Computed values

r²SCAN+U gives CeYb(PO₄)₂ (C2, #5) a principal component of the electric field gradient at the phosphorus site of 1.52 ×10²¹ V/m² and an EFG asymmetry parameter η at the P site of 0.49.

r2SCAN gives Ti3Mn2Pt (P4/mmm) a bare plasma frequency ωpl of 3.37 eV, an rms band velocity at the Fermi level of 5.03 ×10⁵ m/s, a resistivity–mean free path product (ρλ) of 24.4 ×10⁻¹⁶ Ω m², a lowest Drude plasma frequency of 2.70 eV, a largest intraband plasma frequency of 3.65 eV and a resistivity–mean free path product along the best axis of 22.3 ×10⁻¹⁶ Ω m².

r²SCAN+SOC gives C13H14N2O6 (P1) a VB spin splitting of 0.00 meV and a conduction-band spin splitting Δc of 0.00 meV.

r2SCAN predicts that Mg₆PtIn₂ (P6̄2m, #189) has an average Mg Bader charge of 1.46 e, an average Pt Bader charge of -4.01 e and an average In Bader charge of -2.37 e.